Crystal  Method  Log10 of the gate leakage [A/cm²]
TiC/HfO2/SiO2 heterostructure (t_HfO2 = 2.9 nm, t_SiO2 = 0.4 nm) containing 3 O-plane N, 4 contact-plane Ga and 3 second-plane B  Tsu-Esaki tunnelling with the PBEsol/HSE06 barrier and PBEsol band mass  -7.79
TiN electrode on a bilayer dielectric of 2.65-nm-thick HfO2 and 0.5-nm-thick SiO2 with 2 nitrogen atom(s) in the oxygen plane and 4 platinum atom(s) in the contact plane  Tsu-Esaki tunnelling with the PBEsol/HSE06 barrier and PBEsol band mass  -7.85